Simulation summary

r²SCAN + Boltzmann transport with a constant relaxation time predicts that YRu4Sn6 (space group I-42m, No. 121) (geometry optimized at the r²SCAN level) (remark: this method missed its lab check on Hall coefficients for a constant mean free path) has an ordinary weak-field Hall coefficient at 295 K (negative if electron-like) (field along a) of 4.78 ×10⁻¹⁰ m³/C, an ordinary weak-field Hall coefficient at 295 K (negative if electron-like) (field along c) of 14.6 ×10⁻¹⁰ m³/C and an ordinary weak-field Hall coefficient at 295 K (negative if electron-like) (averaged over directions) of 8.07 ×10⁻¹⁰ m³/C.

rev-vdW-DF2 predicts that solid Zr(C5Me5)(BH4)3 (molecular crystal, SG P-1, 2 f.u./primitive cell) (remark: this method missed its lab check on differences between like compounds; this functional's sublimation energies depend on the pseudopotentials) has a static sublimation energy (no vibrations) of 110.3 kJ/mol, a sublimation enthalpy at 298 K (estimated as the static energy minus 2RT) of 105.3 kJ/mol, an energy to separate the crystal into unrelaxed molecules of 112.2 kJ/mol and an energy change of a free molecule on relaxing from its shape in the crystal of -1.9 kJ/mol.

LAK on r²SCAN geometries gives an O atom (bonded to 2 In and 2 Zn at 1.90 to 2.21 Å) in amorphous InGaZnO4 of low density (5.53 g/cm³) (defect-free, quenched sample 2) (remark: such values missed their lab check; a learned potential made the glass) a quadrupole coupling C_Q of ¹⁷O of -1.21 MHz.

rev-vdW-DF2 gives gaseous C8H18Cl4Si2 (SMILES CC(C)(C)[Si](Cl)(Cl)[Si](Cl)(Cl)C(C)(C)C) (from the crystal with space group P-1, 1 formula unit per primitive cell) a dipole moment of 0.00 D, a mean Si-Cl bond length of 2.081 Å, a mean Si-C bond length of 1.903 Å and a mean Si-Si bond length of 2.369 Å.

r²SCAN+rVV10 predicts that polar orthorhombic Hf0.5Zr0.5O2 whose cation sites are 6.25% Y and 3.12% Ce, with 1.56% of the O sites vacant to compensate (zero external stress, one Zr15Hf14Y2CeO63 SQS supercell, one domain, index 1 for the long axis and 3 for the polar axis, pointing along P relative to fluorite) has a clamped-ion piezoelectric constant e33 of 0.58 C/m², an internal-strain part of the piezoelectric constant e33 of -1.97 C/m² and a clamped-ion elastic constant C33 of 424 GPa.

DFT-r2SCAN predicts that an O atom (bonded to 2 In and 1 Ga; 2.84 Å from the defect) at an O vacancy (charge +2; the missing O was bonded to 3 Ga; nearest metals Ga at 1.8 Å, Ga at 2.1 Å, Ga at 2.3 Å, In at 2.8 Å and Ga at 3.3 Å) in amorphous InGaZnO_x (In/Ga/Zn molar ratio 1/4/1) (remark: not checked against measurements; a learned potential made the glass; includes a lasting rearrangement of the glass; without the cell's charged background, about 0.2 eV higher per unit of positive charge; with the core hole its sign may differ) has an initial-state O 1s binding-energy shift (relative to its element's mean in the defect-free film) of -0.31 eV and an initial-state O 1s binding-energy shift (relative to the same atom without the defect) of 0.21 eV.

DFT-r2SCAN predicts that a S–N defect pair (SO–NO) in α-quartz SiO2 (q = +1) (remark: such values missed their lab check) has an initial-state O 1s binding-energy shift from the perfect crystal (one atom 2.6 Å from the defect's centre) of 0.96 eV, an initial-state O 1s binding-energy shift from the perfect crystal (one atom 2.7 Å from the defect's centre) of 1.42 eV, an initial-state O 1s binding-energy shift from the perfect crystal (one atom 2.8 Å from the defect's centre) of 0.84 eV, an initial-state O 1s binding-energy shift from the perfect crystal (mean over 2 atoms 3.0 Å from the defect's centre) of 0.94 eV, an initial-state O 1s binding-energy shift from the perfect crystal (one atom 3.1 Å from the defect's centre) of 1.09 eV and an initial-state O 1s binding-energy shift from the perfect crystal (one atom 3.5 Å from the defect's centre) of 1.26 eV.

transition-state theory on r²SCAN+rVV10 gives the reaction Si-O + H2O → Si-OH + H-O of one molecule with one Si-O bond in non-crystalline CaMgSi2O6 (attack on the Si of an SiO5 unit at one 1.7 Å bond chosen for a low saddle point, leaving O shared by 2 Si with a bridging angle of 126°) (remark: not checked against measurements; a learned potential made the glass; other bonds change too; may be several orders of magnitude too high; the search is unsure in glasses with a metal; includes the molecule's move from another atom, where it may react more easily; no tunnelling or back reaction) a log10 of the rate constant in s⁻¹ (once the molecule is beside the bond, 25 °C) of 7.6.

harmonic transition-state theory on RPBE//rev-vdW-DF2 predicts that the dissociation of Mo(HCl)NCl* into MoNCl* and HCl* on Mo/N-terminated β-Mo2N(001) has a log10 of the forward rate constant in s⁻¹ (200 °C) of 5.9, a log10 of the forward rate constant in s⁻¹ (300 °C) of 7.1, a log10 of the forward rate constant in s⁻¹ (400 °C) of 7.9 and a log10 of the backward rate constant in s⁻¹ (300 °C, per site at unit coverages) of 6.8.

rev-vdW-DF2 gives the reaction CH3NCH* → CH2NCH* + H* on Si-terminated NiSi2(111) (remark: this method missed its lab check) an activation barrier from the adsorbed reactant of 1.07 eV.

optB88-vdW//r²SCAN+rVV10 predicts that the reaction [C2H3O2]* + MoO2(acac)2 → acac* + [C2H3O2]MoO2(acac) (MoO2(acac)2 = bis(acetylacetonato)dioxomolybdenum) at a full inhibitor layer of acetic acid (bound by AcOH + NH2* → C2H3O2* + NH3; 4.3 per nm²), less one molecule per cell, on amorphous Si3N4 with 4.3 NH2 and 4.3 NH per nm² (1.16 nm² cell) (remark: not checked against measurements; a higher saddle may lie on the way; a structure isn't fully relaxed; from a constrained structure, not a true saddle; its edge-sharing tetrahedra may be unusually reactive; one patch of a glass that a learned potential made; the slab has a lower form) has a transition-state energy (relative to the separated reactants) of 2.09 eV.

ωB97M-V//ωB97X-D3(BJ) gives the gas-phase dissociation SnCl2(OMe)⁻ → SnCl(OMe)⁻ + Cl (remark: not checked against measurements) a dissociation energy at 0 K of 4.54 eV.

transition-state theory on rev-vdW-DF2//r²SCAN+rVV10 predicts that the reaction Si2H6(g) → SiH3* + SiH3* (dissociative adsorption) at the two atoms of one dimer (bare Si and bare Si) on otherwise bromine-terminated Si(001) 2x1 surface (surface supercell of 2.36 nm²) (remark: r2SCAN+rVV10 missed its lab check on barriers) has a log10 of the rate constant of crossing the barrier in s⁻¹ (from the adsorbed state, 800 °C) of 8.8 and a log10 of the rate constant of crossing the barrier in s⁻¹ (from the adsorbed state, 1000 °C) of 9.3.

CCSD(T) with measured sublimation enthalpies and rev-vdW-DF2's formation energy of the solid predicts that the reaction 7/4 TiI4(g) + 1/2 Si2Cl6(g) + 7/2 H2(g) → TiSi(s) + 3/4 TiCl4(g) + 7 HI(g) has a reaction enthalpy at 298 K of 4.34 eV.

r²SCAN+rVV10 gives the reaction N(surface) + 3 HF(g) → 3 F(surface) + NH3(g) on AlN(10-10), with one F on each top Al and one H on each top N, after replacing 3.2 N per nm² by 3 F each (cell area 0.93 nm²) (remark: not checked against measurements; a rebuilt layer, which a real surface needn't reach) a mean reaction energy (from zero up to this coverage) of -2.79 eV and a mean reaction energy (from 2.2 per nm² up to this coverage) of -3.08 eV.

LDA on r²SCAN+rVV10 geometries predicts that Cr_Al at the 180° (21-30) domain wall in wurtzite AlN (IDB* domain wall, kink-to-kink distance 2½ cells, step carried by the kinks already present, charge state q = 0, planar defect density of 1 per 82 Å² of wall) (remark: not checked against measurements) has a barrier for the same area of wall without the defect of 0.977 eV.

r²SCAN+rVV10 predicts that a short-circuited Pt(001)/PbTiO3(001)/Pt(001) capacitor with a tetragonal P4mm film (17 cation planes thick, ending in PbO, fcc Pt strained to fit the film, abrupt single-domain model, with Ca in place of all the outermost cations at its top interface, polarized toward the top interface) (remark: not checked against measurements) has an out-of-plane strain in the film's middle (relative to the bulk at the same in-plane lattice) of -3.5 % and a mean out-of-plane polar cation-anion offset in the bulk of 0.41 Å.

HISS gives a vacant O site near the interface of SiO2 on 4H-SiC (0001) and (000-1) (0.7 Å into the amorphous SiO2 from interface 2, the C face, (000-1), of 4H-SiC against SiO2, at a site bonded to 1 C + 1 Si) (remark: one site in one model; one charge is only metastable; the same calculation in HSE06 missed its lab check) a transition level above valence band of 4H-SiC (+1/0) of -0.26 eV and a transition level above valence band of 4H-SiC (0/-1) of 4.42 eV.

PBEsol ΔSCF on r²SCAN+rVV10 geometries gives a surface Cu atom (bonded to 9 Cu, and to Mo of the adsorbate; 0.1 Å below the adsorbate-free surface's top heavy atom) beside the adsorbed product of the step MoOCl4 → MoOCl3* + Cl* on bare Cu(111) (coverage 1.14 per nm²) (remark: its lab check passed, but had no case like this; may be in another magnetic state; the product may have lower forms) a core-level Cu 2p3/2 binding energy (from the Fermi level, calibrated to one measured line) of 932.97 eV and a core-level Cu 2p3/2 binding-energy shift (relative to the substrate's own line) of 0.16 eV.

a mean-field microkinetic model on optB88-vdW//rev-vdW-DF2 (worse than guessing on published processes) gives thermal ALD of Ni2Si on Ni-terminated δ-Ni2Si(100) (axes b < a < c) from Ni(iPr-dad)2, then SiH4 (doses: 10 Pa for 2 s then 100 Pa for 10 s, with 5 s purges, iPr-dad: 1,4-diisopropyl-1,4-diazabutadiene) (remark: this model missed its lab check; growth from the precursor alone may be false; the model has no sink for the precursor's carbon, so any that stays limits growth; saturation is unsure, as dense layers rebuild the surface; no growth of Ni2Si, with solid C favoured; that may be false, as this functional puts deposition too far uphill) a net Ni growth per cycle (100 °C) of 0.00 atoms/nm² and a net Si growth per cycle (100 °C) of 0.00 atoms/nm².

r²SCAN ΔSCF gives an O atom (of a hydroxyl; neighbours In at 2.29 Å (which has 6 O), In at 2.34 Å (6 O), In at 2.43 Å (6 O); H at 0.974 Å; 0.97 Å from the defect) at interstitial H (charge +1; as a hydroxyl; nearest metals In at 2.6 Å, In at 2.7 Å, In at 2.7 Å, Ga at 2.9 Å and In at 3.0 Å) in amorphous InGaZnO_x (In/Ga/Zn molar ratio 10/1/1) (remark: a learned potential made the glass; without the cell's charged background, about 0.2 eV higher per unit of positive charge) a core-level O 1s binding-energy shift (relative to its element's mean in the defect-free film) of 1.66 eV.

transition-state theory on rev-vdW-DF2//r²SCAN+rVV10 predicts that the reaction RuO4 → RuO3* + O* at a full inhibitor layer of 3-hexyne (bound by hexyne → C6H9* + ½ H2; 3.2 per nm²) on bare Ru(0001) (1.57 nm² cell, gas at 10 Pa) (remark: not checked against measurements; from a constrained structure, not a true saddle; its electronic state is in doubt; the adsorbed precursor is ionized, so this holds only at about one per cell; the top may be a constrained point on the way into the layer; with estimated vibrations) has a Arrhenius activation energy of the reaction from the adsorbed state (250 °C) of 0.31 eV and a log10 of the rate constant of the reaction from the adsorbed state in s⁻¹ (250 °C) of 8.7.

DFT-r2SCAN predicts that a Zn atom (bonded to 4 O; 2.37 Å from the defect) at interstitial H (charge -1; as a hydroxyl; nearest metals Zn at 2.3 Å, Zn at 2.4 Å, Ga at 2.5 Å, Ga at 2.6 Å and In at 2.6 Å) in amorphous InGaZnO_x (In/Ga/Zn molar ratio 3/1/1) (remark: not checked against measurements; a learned potential made the glass; it may ionize in a larger cell; metals trap two of the electrons, and in HSE06 such forms are almost never as stable as charge +1; without the cell's charged background, about 0.2 eV higher per unit of positive charge; with the core hole its sign may differ) has an initial-state Zn 1s binding-energy shift (relative to its element's mean in the defect-free film) of 0.33 eV and an initial-state Zn 1s binding-energy shift (relative to the same atom without the defect) of -0.24 eV.

DFT-HSE06 predicts that a vacancy of O in bixbyite In2O3 (space group Ia-3) (charge +1, spin 1/2, about C1 symmetry, nucleus: In with 6 O at 2.17 to 2.28 Å, 3.36 Å from the atom with the most spin) (remark: probably depends on the cell's size; the isotropic part lacks core polarization) has an isotropic ¹¹⁵In hyperfine coupling a of 168 MHz and an axial ¹¹⁵In hyperfine coupling b (A∥ = a + 2b) of 0.63 MHz.